[r2SCAN+rVV10 with HSE06 band edges] monolayer MoTe2 on VS2 (remark: this method failed a lab check: a barrier's change between two contacts, against spectra): electron barrier = 1.31 eV, hole barrier = 0.0638 eV
[r2SCAN+rVV10 with HSE06 band edges] Fm-3m Al(100) on P-42m AgIn5Se8(001) (remark: this method failed a lab check: a barrier's change between two metals on one substrate): electron barrier = -0.0965 eV, hole barrier = 1.28 eV
[r2SCAN+rVV10 with HSE06 band edges] hexagonal ZrB₂(101̄1) deposited on rock-salt MgO(100), coincidence cell 2 (remark: this method failed a lab check: a barrier's change between two metals on one substrate): electron barrier = 2.98 eV, hole barrier = 3.71 eV
[r2SCAN+rVV10 with HSE06 band edges] cubic ScPt₃(100) deposited on zinc-blende ZnTe(100) (remark: this method failed a lab check: a barrier's change between two metals on one substrate): electron barrier = 1.73 eV, hole barrier = 0.305 eV
[r2SCAN with HSE06 band edges] Mg/GaP(110) stack (remark: this method failed a lab check: a barrier's change between two contacts on one III–V crystal; this method failed a lab check: a barrier's change between two nitrides or other such compounds on Si or Ge): electron barrier = 1.23 eV, hole barrier = 1.01 eV; vs lab value: Mg on GaP: Schottky barrier for electrons = 1.04 eV (300 K, n-type; average where reported values spread)
[r2SCAN+rVV10 with HSE06 band edges] tetragonal Nb₅Se₄(100) deposited on zinc-blende BeTe(110) (remark: this method failed a lab check: a barrier's change between two metals on one substrate): electron barrier = 1.16 eV, hole barrier = 1.23 eV
[r2SCAN+rVV10 with HSE06 band edges] P-3m1 Ta2C(0001) on F-43m BeS(110) (remark: this method failed a lab check: a barrier's change between two metals on one substrate): electron barrier = 1.14 eV, hole barrier = 2.94 eV
[r2SCAN with HSE06 band edges] NiAs/CdSe(0001) stack (remark: this method failed a lab check: a barrier's change between two contacts on one III–V crystal; this method failed a lab check: a barrier's change between two nitrides or other such compounds on Si or Ge): electron barrier = 0.302 eV, hole barrier = 1.11 eV
[r2SCAN+rVV10 with HSE06 band edges] Fm-3m Al(100) on Fm-3m NaI(100) (remark: this method failed a lab check: a barrier's change between two metals on one substrate): electron barrier = 2.37 eV, hole barrier = 2.10 eV
[r2SCAN+rVV10 with HSE06 band edges] P4/mbm Mo3B2(201) on F-43m BAs(110) (remark: this method failed a lab check: a barrier's change between two metals on one substrate): electron barrier = 1.01 eV, hole barrier = 0.744 eV
[r2SCAN with HSE06 band edges] W₅Si₃/Si(111) stack: electron barrier = 0.449 eV, hole barrier = 0.670 eV
[r2SCAN+rVV10 with HSE06 band edges] P21/m MoTe2(001) on C2/m HgCdO2(100) (remark: this method failed a lab check: a barrier's change between two metals on one substrate): electron barrier = 0.275 eV, hole barrier = 1.58 eV
[r2SCAN+rVV10 with HSE06 band edges] hexagonal Nb₂AlC(0001) deposited on cubic ScF₃(110) (remark: this method failed a lab check: a barrier's change between two metals on one substrate): electron barrier = 2.23 eV, hole barrier = 6.57 eV
[r2SCAN+rVV10 with HSE06 band edges] ZrSiSe–1L GaTe interface (remark: this method failed a lab check: a barrier's change between two contacts, against spectra): electron barrier = 1.34 eV, hole barrier = 0.779 eV
[r2SCAN+rVV10 with HSE06 band edges] Ba(110)/KBr(110) (rock salt structure) interface: electron barrier = 0.588 eV
[r2SCAN+rVV10 with HSE06 band edges] hexagonal TaSi₂(0001) deposited on cubic CaS(100) (remark: this method failed a lab check: a barrier's change between two metals on one substrate): electron barrier = 0.989 eV, hole barrier = 2.41 eV